DFT results

Q: What does PBE0-D3(BJ) give for the gas-phase reaction ZnCl(NHtBu) → ZnCl(NH2) + Me2C=CH2 (remark: not checked against measurements)?
A: The enthalpy of activation at 298 K (one step) is 262.7 kJ/mol and the entropy of activation at 298 K and 1 bar (one step) is -2 J/(mol K).

Task: estimate the r2SCAN+rVV10 result for tetrakis(ethylmethylamido)hafnium adsorbed on a full inhibitor layer of trimethoxy(propyl)silane (bound by Si(nPr)(OMe)3 + H* → SiC5H13O2* + CH4O; 2.8 per nm²), less one molecule per cell, on amorphous SiO<sub>2</sub> film surface with an areal OH density of 4.1/nm² (1.45 nm² surface unit cell) (remark: crowded by its periodic images; one patch of a glass that a learned potential made; the slab has a lower form).
Answer: d(N_ads–H_surf), shortest 1.75 Å, Δz of the precursor's Hf from the undisturbed layer's top heavy atom, positive above it -0.5 Å and Bader charge of the adsorbate 0.10 e